First-principles data

## gas-phase reaction MnI(CO)5 → MnI(CO)4 + CO
a collision-limit estimate on ωB97M(2)//PBE0-D3(BJ) results
remark: not checked against measurements
log10 of an upper bound on the high-pressure rate constant in s⁻¹ (200 °C): 2.3
log10 of an upper bound on the high-pressure rate constant in s⁻¹ (300 °C): 5.2
log10 of an upper bound on the high-pressure rate constant in s⁻¹ (400 °C): 7.2